First-principles data

r2SCAN predicts that Bi substituting for As at the Ga core of a 90° Shockley partial in cubic AsGa [No. 216] (Burgers vector 1/6⟨112⟩, line along ⟨110⟩, glide plane (111), core structure: glide set, with the double-period reconstruction, one defect per 16.0 Å of line) has a distance between bismuth and its closest atom in the bulk, charge 0 of 2.64 Å, a q_Löwdin(Bi), bulk, defect charge 0 of 0.20 e and a V_rel in bulk (charge state 0) of 15.7 Å3.